First-principles data

KAcSeTe (space group R3m)
functional: DD-r2SCANH
calculated largest gap near E_F: 3.354 eV
calculated E_LUMO − E_HOMO: 3.354 eV

CuAgAu2In2Al2Te8 (space group C2)
functional: PET-OMAD-S (machine-learned potential)
Hill shear modulus: 16.39 GPa
E_VRH: 44.24 GPa
highest phonon frequency at q = 0 for the cell used in the calculation: 312.1 cm^-1
alloy formation enthalpy from the I-4 parent compounds CuAuInAlTe4 and AgAuInAlTe4: 1.694 meV/atom
Poisson's ratio (Voigt–Reuss–Hill average): 0.350
aggregate compressional wave velocity V_P: 3.341 km/s

Pd3Se4 (space group C2/m)
functional: r2SCAN+D3(BJ)
ΔH_f: -0.32 eV/atom

GaAl6NP6 (space group Cm), mercury incorporated on the aluminum sublattice (site 2 of 6), substituted fraction x = 1/18
functional: hybrid DFT (HSE06)
calculated largest gap near E_F: 1.188 eV
calculated E_LUMO − E_HOMO: 0.000 eV

(11-20) BaCaIrGa surface (space group R3m), 6.5-Å-thick slab
functional: DFT (r2SCAN)
calculated E_g: 0.00 eV

LaYAl2 (space group Fm-3m), neutral boron in an interstitial position, 32 atoms per supercell
functional: OFR2
average DOS within approximately ±0.4 eV of the Fermi level: 0.522 states/eV per atom

ordered W0.25Mo0.75S1.5Te0.5 (space group Pm), neutral tellurium interstitial, 24 atoms per supercell
functional: GW (G₀W₀@r2SCAN)
remark: doubtful: the cells may differ in a second way, such as a distortion that only some of them made, so their differences needn't come from the stated change
calculated largest gap near E_F: 0.656 eV
calculated E_LUMO − E_HOMO: 0.656 eV

(001) BaNiGa2 surface (space group Cmcm), 3.5-Å-thick slab
functional: hybrid DFT (HSE06)
remark: doubtful: it includes the strain energy of another functional's geometry
surface energy γ: 0.96 J m⁻²

TiMoGe4 (space group F222)
functional: PET-OMAD-S (machine-learned potential)
cell volume per atom: 15.1 Å³/atom

ordered Cs0.5K0.5CdSb (space group P-3m1), neutral antimony-on-cadmium antisite, 24 atoms per supercell
functional: revTPSS
remark: doubtful: the moment doesn't fit the electron count, so bands are partly filled on this k-mesh
M_tot per cell: 0.667 Bohr magnetons
largest single-site spin moment (m_max): 0.119 Bohr magnetons

AgCuAl2Te4 (space group I-42m)
functional: DFT (PBEsol)
cell volume per atom: 28.3 Å³/atom

gamma-pentaniobium trisilicide, platinum incorporated on the silicon sublattice, 8.33% Pt-doped
functional: BLYP
average DOS within approximately ±0.4 eV of the Fermi level: 0.718 states/eV per atom

Ba2Pt2In (space group C2/c), (100) surface, 10.1 Å film
functional: HISS
calculated E_g: 0.00 eV

LaIrZn (space group P31m), aluminum incorporated on the zinc sublattice, substituted fraction x = 1/9
functional: PET-OMat-S (machine-learned potential)
substitution energy E_sub: -0.75 eV

(100) ordered PbSnS1.5Te0.5 surface (space group P-1), 6.9-Å-thick slab
functional: r2SCAN+rVV10
remark: doubtful: the cells may differ in a second way, such as a distortion that only some of them made, so their differences needn't come from the stated change
ionization potential (IP): 4.87 eV

(001) Nb4Au surface (space group C2/m), 21.7-Å-thick slab
functional: HSEsol
remark: doubtful: it includes the strain energy of another functional's geometry
surface energy γ: 2.48 J m⁻²